Calculated properties

GaZrMoO6 (P42nm, no. 102) was studied in r2SCAN+U, where its nearest-neighbour bond length d(Mo–O) equals 1.92 Å, its nearest-neighbour bond length d(Ga–O) equals 1.96 Å and its nearest-neighbour bond length d(Zr–O) equals 2.05 Å.